crystal	system	functional	remark	initial-state O 1s core-level binding energy shift relative to the O average in the defect-free film [eV]	change in the atom's initial-state O 1s binding energy on introducing the defect [eV]
amorphous Ga-Zn-O with Ga:Zn = 1:1	O atom (bonded to 2 Ga and 1 Zn; 3.17 Å from the defect) at an O vacancy holding two H (charge 0; as two H on metals; the missing O was bonded to 2 Ga and 1 Zn; nearest metals Ga at 1.8 Å, Zn at 2.0 Å, Zn at 3.0 Å, Zn at 3.1 Å and Ga at 3.2 Å)	DFT (r2SCAN)	not checked against measurements; a learned potential made the glass; includes a lasting rearrangement of the glass; with the core hole its sign may differ	0.16	-0.05
amorphous Ga-Zn-O with Ga:Zn = 2:1	O atom (bonded to 2 Ga and 1 Zn; 3.95 Å from the defect) at interstitial H (charge -1; as H on metal; nearest metals Ga at 1.5 Å, Zn at 2.2 Å, Ga at 2.7 Å, Ga at 3.2 Å and Zn at 3.7 Å)	DFT (r2SCAN)	not checked against measurements; a learned potential made the glass; usually not the lowest form at this charge; without the cell's charged background, about 0.2 eV higher per unit of positive charge; with the core hole its sign may differ	-0.55	-0.33
amorphous In-Ga-O with In:Ga = 1:2	O atom (bonded to 2 In and 2 Ga; 2.84 Å from the defect) at interstitial H (charge -1; as H on metal; nearest metals In at 1.8 Å, Ga at 1.9 Å, Ga at 2.6 Å, In at 2.7 Å and Ga at 3.2 Å)	DFT (r2SCAN)	not checked against measurements; a learned potential made the glass; usually not the lowest form at this charge; without the cell's charged background, about 0.2 eV higher per unit of positive charge; with the core hole its sign may differ	0.19	-0.17
amorphous Ga-Zn-O with Ga:Zn = 1:2	O atom (neighbours Zn at 1.94 Å (which has 3 O), Ga at 1.95 Å (4 O), Zn at 2.02 Å (4 O), Zn at 2.14 Å (5 O); 3.47 Å from the defect) at an O vacancy (charge +2; the missing O was bonded to 1 Ga and 3 Zn; nearest metals Zn at 2.3 Å, Zn at 2.4 Å, Zn at 2.7 Å, Ga at 3.0 Å and Ga at 3.5 Å)	DFT (r2SCAN)	not checked against measurements; a learned potential made the glass; without the cell's charged background, about 0.2 eV higher per unit of positive charge; with the core hole its sign may differ	0.65	0.43
a-In–Ga–Zn–O with cation ratio In:Ga:Zn = 3:1:1	O atom (bonded to 3 In; 2.95 Å from the defect) at an O vacancy (charge 0; the missing O was bonded to 3 In; nearest metals In at 1.7 Å, In at 1.9 Å, In at 2.0 Å, In at 3.6 Å and Zn at 3.7 Å)	DFT (r2SCAN)	not checked against measurements; a learned potential made the glass; with the core hole its sign may differ	0.05	-0.02
a-In–Ga–Zn–O with cation ratio In:Ga:Zn = 2:3:1	O atom (bonded to 1 In, 1 Ga and 1 Zn; 3.11 Å from the defect) at an O vacancy holding one H (charge +1; as H on metal; the missing O was bonded to 2 In, 1 Ga and 1 Zn; nearest metals Ga at 2.1 Å, In at 2.2 Å, Zn at 2.3 Å, In at 2.9 Å and Ga at 3.5 Å)	DFT (r2SCAN)	not checked against measurements; a learned potential made the glass; without the cell's charged background, about 0.2 eV higher per unit of positive charge; with the core hole its sign may differ	-0.97	0.03
amorphous In-Ga-O with In:Ga = 1:5	O atom (bonded to 1 In and 2 Ga; 2.62 Å from the defect) at an O vacancy holding two H (charge 0; as two H on metals; the missing O was bonded to 1 In and 2 Ga; nearest metals Ga at 1.6 Å, Ga at 2.1 Å, In at 2.4 Å, Ga at 3.2 Å and Ga at 3.6 Å)	DFT (r2SCAN)	not checked against measurements; a learned potential made the glass; with the core hole its sign may differ	-0.41	-0.06
amorphous Ga-Zn-O with Ga:Zn = 5:1	O atom (bonded to 3 Ga; 3.38 Å from the defect) at interstitial H (charge -1; as a hydroxyl; nearest metals Ga at 2.3 Å, Ga at 2.3 Å, Zn at 3.0 Å, Ga at 3.0 Å and Ga at 3.1 Å)	DFT (r2SCAN)	not checked against measurements; a learned potential made the glass; the structure isn't a minimum in HSE06; metals trap two of the electrons; without the cell's charged background, about 0.2 eV higher per unit of positive charge; with the core hole its sign may differ	0.11	-0.55